- a-Si3N4 with an areal density of 4.3 per nm² for NH2 and 4.3 per nm² for NH, tetrakis(dimethylamido)hafnium adsorbed on a full inhibitor layer of pinacolborane (bound by HBpin + H* → BC6H12O2* + H2; 1.7 per nm²), slab cell with a surface area of 1.16 nm²: r2SCAN+rVV10 (remark: not checked against measurements; one patch of a glass that a learned potential made; the slab has a lower form) molecular adsorption energy (negative if bound) -0.86 eV
- amorphous HfO2 with 6.7 OH per 100 Å² of surface, (cyclopentadienyl)trimethoxohafnium adsorbed on a full inhibitor layer of acetic acid (bound by AcOH + OH* → C2H3O2* + H2O; 6.7 per nm²), slab cell with a surface area of 1.19 nm²: optB88-vdW//r2SCAN+rVV10 (remark: not checked against measurements; one patch of a glass that a learned potential made) molecular adsorption energy (negative if bound) -0.99 eV
- hydroxylated rutile SnO2(110), with 4.7 terminal OH and 4.7 bridging OH per nm², HfCl4 adsorbed, 1.29 nm² cell: optB88-vdW//r2SCAN+rVV10 (remark: not checked against measurements; sensitive to the slab's thickness) molecular adsorption energy (negative if bound) -1.66 eV
- disordered RuO2 adlayer on Ru(0001) with surface OH coverage of 3.8 per nm² (model of native RuOx on Ru), bis(ethylcyclopentadienyl)ruthenium adsorbed on a full inhibitor layer of acetic acid (bound by AcOH + OH* → C2H3O2* + H2O; 3.8 per nm²), slab cell with a surface area of 1.57 nm²: optB88-vdW//r2SCAN+rVV10 (remark: not checked against measurements; its electronic state is in doubt; one patch of a glass that a learned potential made) molecular adsorption energy (negative if bound) -1.36 eV
- bare TiSi2 (C54) (001), H2O adsorbed on a full inhibitor layer of acetic acid (bound by AcOH → C2H3O2* + H*; 3.2 per nm²), slab cell with a surface area of 1.57 nm²: r2SCAN+rVV10 (remark: this method missed its lab check on layers' densities and losses; includes a rearrangement of the surface; the slab has a lower form) molecular adsorption energy (negative if bound) -0.89 eV
- native oxide of molybdenum, modeled as amorphous MoO3 with 4.1 OH per nm², HfCl4 adsorbed on a full inhibitor layer of ethanol (bound by EtOH + OH* → C2H5O* + H2O; 3.4 per nm²), slab cell with a surface area of 1.46 nm²: r2SCAN+rVV10 (remark: not checked against measurements; one patch of a glass that a learned potential made) molecular adsorption energy (negative if bound) -1.74 eV
- clean TiN(100), (1,3-cyclohexadiene)(p-cymene)ruthenium adsorbed on a full inhibitor layer of acetylacetone (enol) (bound by Hacac → C5H7O2* + ½ H2; 3.4 per nm²), slab cell with a surface area of 1.78 nm²: r2SCAN+rVV10 (remark: not checked against measurements; its electronic state is in doubt) molecular adsorption energy (negative if bound) -0.75 eV
- bare Cu(111) slab, bis(ethylcyclopentadienyl)ruthenium adsorbed on a full inhibitor layer of (dimethylamino)dimethyl(octyl)silane (bound by SiMe2(nOct)(NMe2) → SiC12H28N* + ½ H2; 1.3 per nm²), less one molecule per cell,, slab cell with a surface area of 1.48 nm²: optB88-vdW//r2SCAN+rVV10 (remark: not checked against measurements) molecular adsorption energy (negative if bound) -1.57 eV
- amorphous SiO2 with 4.1 OH per 100 Å² of surface, bis(N,N'-diisopropylacetamidinato)cobalt adsorbed on a full inhibitor layer of (dimethylamino)trimethylsilane (bound by SiMe3(NMe2) + H* → SiC3H9* + C2H7N; 2.8 per nm²), slab cell with a surface area of 1.45 nm²: HSE06-D3(BJ)//r2SCAN+rVV10 (remark: not checked against measurements; one patch of a glass that a learned potential made; the slab has a lower form) molecular adsorption energy (negative if bound) -0.86 eV
- wurtzite CoO(0001) with 5.7 bridging OH per nm² (a model of cobalt's native oxide), carrying the product of O-H* + RuCpEt(CO)2 → O-RuEt(CO)2* + CpH, H2 adsorbed, 1.40 nm² cell: optB88-vdW//r2SCAN+rVV10 (remark: not checked against measurements; this method nearly closes the oxide's gap) molecular adsorption energy (negative if bound) -0.09 eV
- Si0.5Ge0.5(100)-(2×1), with one H on each dimer atom, RuO4 adsorbed, 1.22 nm² cell: HSE06-D3(BJ)//r2SCAN+rVV10 (remark: not checked against measurements; a lower, reacted state exists; one random arrangement of the alloy) molecular adsorption energy (negative if bound) -0.40 eV
- bare Mo(110) slab, bis(cyclopentadienyl)cobalt adsorbed, slab cell with a surface area of 1.12 nm²: optB88-vdW//r2SCAN+rVV10 (remark: not checked against measurements; crowded by its periodic images; the adsorbed molecule has a nearly broken bond) molecular adsorption energy (negative if bound) -4.03 eV
- bare W(110) slab, tetrakis(dimethylamido)hafnium adsorbed on a full inhibitor layer of octylphosphonic acid (bound by OctPO3H2 → PC8H18O3* + ½ H2; 5.4 per nm²), slab cell with a surface area of 1.48 nm²: rev-vdW-DF2//r2SCAN+rVV10 (remark: not checked against measurements) molecular adsorption energy (negative if bound) -0.54 eV
- bare Ru(0001) slab, HfCl4 adsorbed on a full inhibitor layer of CF3C2H4SH (bound by CF3C2H4SH → C3H4SF3* + ½ H2; 5.7 per nm²), less one molecule per cell,, slab cell with a surface area of 1.57 nm²: optB88-vdW//r2SCAN+rVV10 (remark: not checked against measurements; the reference layer relaxed to a lower form) molecular adsorption energy (negative if bound) -0.49 eV
- amorphous Al2O3 with 7.2 OH per 100 Å² of surface, Mo(CO)6 adsorbed on a full inhibitor layer of trimethoxy(phenyl)silane (bound by SiPh(OMe)3 + H* → SiC8H11O2* + CH4O; 1.8 per nm²), less one molecule per cell,, slab cell with a surface area of 1.11 nm²: optB88-vdW//r2SCAN+rVV10 (remark: not checked against measurements; one patch of a glass that a learned potential made; the slab has a lower form) molecular adsorption energy (negative if bound) -1.00 eV
- amorphous Ta2O5 with 4.7 OH per nm², carrying the product of O-H* + Ru(acac)2(CO)2 → O-Ru(acac)(CO)2* + Hacac, H2 adsorbed, 1.27 nm² cell: r2SCAN+rVV10 (remark: not checked against measurements; one patch of a glass that a learned potential made; the precursor's own reaction is doubtful; the reference surface relaxed to a lower form; the slab has a lower form) molecular adsorption energy (negative if bound) -0.09 eV
- bare Rh(111) slab, bis(ethylcyclopentadienyl)ruthenium adsorbed on a full inhibitor layer of aniline (bound by aniline → C6H6N* + ½ H2; 3.0 per nm²), slab cell with a surface area of 0.99 nm²: r2SCAN+rVV10 (remark: not checked against measurements; crowded by its periodic images; r2SCAN+rVV10's magnetism here may be an artefact) molecular adsorption energy (negative if bound) -1.17 eV
- model native oxide of W: a-WO3, 4.1 OH nm⁻², HfCl4 adsorbed on a full inhibitor layer of trimethoxy(propyl)silane (bound by Si(nPr)(OMe)3 + H* → SiC5H13O2* + CH4O; 2.0 per nm²), slab cell with a surface area of 1.46 nm²: ωB97M-V//r2SCAN+rVV10 (remark: not checked against measurements; one patch of a glass that a learned potential made) molecular adsorption energy (negative if bound) -1.10 eV
- OH-functionalized 4H-SiC(0001) with one group on each top-layer Si atom, tetrakis(tert-butoxo)hafnium adsorbed, slab cell with a surface area of 1.80 nm²: rev-vdW-DF2//r2SCAN+rVV10 (remark: not checked against measurements; on the hexagonally stacked one of this polytype's two terraces) molecular adsorption energy (negative if bound) -0.72 eV
- Si(110), with one H on each top Si atom, HfCl4 adsorbed, 1.25 nm² cell: optB88-vdW//r2SCAN+rVV10 (remark: not checked against measurements) molecular adsorption energy (negative if bound) -0.50 eV
- clean NiSi(010) (Pnma setting, b the shortest axis), tetrakis(dimethylamido)hafnium adsorbed on a full inhibitor layer of aniline (bound by aniline → C6H6N* + H*; 2.7 per nm²), less one molecule per cell,, slab cell with a surface area of 1.13 nm²: optB88-vdW//r2SCAN+rVV10 (remark: not checked against measurements; the slab has a lower form) molecular adsorption energy (negative if bound) -1.35 eV
- amorphous TiO2 with 4.1 OH per 100 Å² of surface, TiCl4 adsorbed on a full inhibitor layer of (dimethylamino)trimethylsilane (bound by SiMe3(NMe2) + H* → SiC3H9* + C2H7N; 3.4 per nm²), slab cell with a surface area of 1.46 nm²: optB88-vdW//r2SCAN+rVV10 (remark: not checked against measurements; one patch of a glass that a learned potential made) molecular adsorption energy (negative if bound) -0.99 eV
- hydroxylated monoclinic ZrO2(-111) facet bearing 4.5 bridging OH groups per square nanometer, tetrakis(dimethylamido)zirconium adsorbed on a full inhibitor layer of acetylacetone (enol) (bound by Hacac + OH* → C5H7O2* + H2O; 3.0 per nm²), slab cell with a surface area of 1.33 nm²: r2SCAN+rVV10 (remark: not checked against measurements) molecular adsorption energy (negative if bound) -0.67 eV